{"compound": "CuSr2O2IBr", "space_group": "I4mm, tetragonal", "method": "r2SCAN+U+rVV10", "field gradient Vzz (Cu) [×10²¹ V/m²]": -10.3, "field gradient's asymmetry (Cu)": 0.00, "quadrupole coupling size (Cu) [MHz]": 54.7, "highest NQR line (Cu) [MHz]": 27.4, "field gradient Vzz (O) [×10²¹ V/m²]": 10.8, "field gradient's asymmetry (O)": 0.29}
{"compound": "AlRbCs2H6", "space_group": "Fm-3m, cubic", "method": "r²SCAN", "field gradient Vzz (Cs) [×10²¹ V/m²]": 0.00, "field gradient Vzz (Rb) [×10²¹ V/m²]": 0.00, "field gradient Vzz (Al) [×10²¹ V/m²]": 0.00, "field gradient Vzz (H) [×10²¹ V/m²]": 0.61, "field gradient's asymmetry (H)": 0.00, "quadrupole coupling size (H) [MHz]": 0.042}